MoSe2 (3 layers, stacking AbA/BaB/AbA), anion positions in capital letters, lowest atomic plane first / rev-vdW-DF2 (remark: not checked against measurements) / van der Waals gap between the facing atomic planes of layers 1 and 2 from the bottom: 3.165 Å / van der Waals gap between the facing atomic planes of layers 2 and 3 from the bottom: 3.165 Å
5-layer stack of WSe2 in AbA BcB CbC BaB AcA stacking, anion positions in capital letters, lowest atomic plane first / r2SCAN+rVV10 / van der Waals gap between the facing atomic planes of layers 1 and 2 from the bottom: 3.279 Å / van der Waals gap between the facing atomic planes of layers 2 and 3 from the bottom: 3.258 Å / van der Waals gap between the facing atomic planes of layers 3 and 4 from the bottom: 3.272 Å / van der Waals gap between the facing atomic planes of layers 4 and 5 from the bottom: 3.279 Å